{"formula": "tetragonal TlIO₄", "sg": "I4₁/a", "xc": "r²SCAN shifted to the HSE06 gap", "no(589 nm)": 2.09, "refractive index along the c axis at 589 nm": 2.11}
{"formula": "orthorhombic CaPtIn", "sg": "Pnma", "xc": "r2SCAN", "modulus of rigidity (G) [GPa]": 28.5, "Young modulus [GPa]": 76.6, "Poisson's ratio σ": 0.34, "ρ_calc [g/cc]": 8.65, "bulk modulus −V(∂P/∂V) [GPa]": 80.7, "universal anisotropy index A^U": 0.60}
{"formula": "orthorhombic Gd₃O₄Br", "sg": "Cmcm", "xc": "r2SCAN", "4p-projected electron count per Br site in the occupied bands": 5.4, "band center ε_4p − E_VBM of occupied Br states [eV]": -1.87}
{"formula": "rhombohedral CaLa₃Ir₈", "sg": "R3m", "xc": "r2SCAN", "heat of formation [eV atom⁻¹]": -0.72}